DFT results

4H-carborundum, C-on-Si antisite defect adjacent to an O interstitial defect (C_Si–O_i) by r2SCAN (remark: C_Si–O_i can rearrange into a lower defect; at or just beyond a band edge in HSE06) => E(0/2-) - E_VBM 2.72 eV
hexagonal AuAlS2(10-10) surface in P63/mmc, top layer AuS2, then 2 Al by r2SCAN => filled surface-state level above Ev 0.14 eV, isotropic surface stress f (tensile positive) 1.0 N/m
cubic In7AlAs8 in F-43m, missing Al atom (VAl), in the growth that favours it most by r2SCAN+rVV10 with HSE06 band edges (remark: further charges may be stable) => defect formation energy with EF halfway between the VBM and CBM 2.51 eV
monoclinic InAl2As3 in Cc, Si replacing Al (SiAl), site 4a at 0.0 0.42 1, in the growth that favours it most by r2SCAN+rVV10 with HSE06 band edges (remark: further charges may be stable) => formation energy (charge +1, Fermi level at VBM) -0.62 eV, formation energy (charge -1, Fermi level at VBM) 3.39 eV